* rhombohedral Lu2AsBi (R-3m), +2.4% biaxial strain in the (0001) plane: r²SCAN density of states within about 0.2 eV of the Fermi level 0.124 states/eV per atom, energy relative to the unstrained cell 11.73 meV/atom, mean in-plane stress, positive in tension 2.883 GPa
* L12 VPd3, +2.25% uniaxial strain along [111]: GGA-PBEsol (remark: not the ground state) density of states within about 0.2 eV of the Fermi level 1.157 states/eV per atom, mean Fermi velocity 2.179 10⁵ m/s, spin polarisation near the Fermi level 89.45 %, largest spin moment on one atom 1.329 μB, energy relative to the unstrained cell 6.764 meV/atom, uniaxial stress, positive in tension 6.680 GPa
* BiSbAs2 (R3m), +0.5% uniaxial strain along [1-100]: optPBE-vdW density of states within about 0.2 eV of the Fermi level 0.163 states/eV per atom, mean Fermi velocity 4.701 10⁵ m/s, energy relative to the unstrained cell 0.129 meV/atom, uniaxial stress, positive in tension 0.288 GPa
* hexagonal BaAgBi (P-6m2): SCAN density of states within about 0.2 eV of the Fermi level 0.061 states/eV per atom